* Hf<sub>4</sub>S<sub>5</sub>Te<sub>3</sub> (P3m1, no. 156): rev-vdW-DF2 V/N 25 Å3/atom
* Ca-La-Ga-Sn compound CaLaGaSn (Amm2, no. 38): vdW-DF3-opt1 V/N 28 Å3/atom